We ran hybrid DFT (HSE06) on InNiRhCd (F4̄3m, cubic) and found that its atomic volume is 15.7 Å³/atom.
We ran DFT (PBEsol) on YCsS₂ (R3̄m, rhombohedral) and found that its E_f is -1.90 eV/atom.
We ran DFT (r2SCAN) on Al₄GaAs₄Sb (Imm2, orthorhombic) and found that its electron band mass is 0.36 mₑ.
We ran hybrid DFT (HSE06) on Ga₅In₂Sb₄As₃ (Cm, monoclinic) and found that its E_f is -0.29 eV/atom.
When Zn₂Hg₂CdTe₅ (R3m, rhombohedral) is calculated with DFT (r2SCAN), the atomic volume is 32.6 Å³/atom.
When Pt3Pd (I4/mmm) (+3% biaxial strain in the (001) plane) is calculated with DFT (PBEsol), the lowest zone-centre optic mode frequency (negative when imaginary) is 118.6 1/cm.
We ran DFT (PBEsol) on AuLaSe₂ (C2/m, monoclinic) ((001)-plane biaxial strain: -1%) (remark: doubtful) and found that its direction-averaged optical dielectric constant is 9.126 and its orientationally averaged refractive index in the long-wavelength limit is 3.021.
When hcp Co (P63/mmc) (+1% uniaxial strain along [1-100]) is calculated with hybrid DFT (HSE06) (remark: doubtful: the cell isn't fully relaxed), the lowest zone-centre optic mode frequency (negative when imaginary) is 56.80 1/cm.
We ran DFT (PBEsol) on CaCdOSe (P63mc) (remark: without LO-TO splitting) and found that its highest phonon wavenumber at q = 0 (without LO–TO splitting) is 526 1/cm.
We ran MACE-MPA-0+D3(BJ) (machine-learned potential) on GaCl (C2/m) (+3.6% shear strain between [100] and [010]) (remark: doubtful: it relaxed to a cell whose proportions differ from the given one's by over 8%) and found that its strain energy E_s is 1.924 meV/atom and its shear stress is 0.588 GPa.
When ZnAgGe (F4̄3m, cubic) is calculated with vdW-DF3-opt1, the lowest zone-centre optic mode frequency (negative when imaginary) is 118.3 1/cm.
Experiment gives Bi2SrO6 (P-31m) at ambient pressure an optical gap of 1.93 eV (diffuse reflectance). When Bi₂SrO₆ (P3̄1m, trigonal) (at 9 GPa) is calculated with PBE0, the theoretical bandgap is 3.67 eV.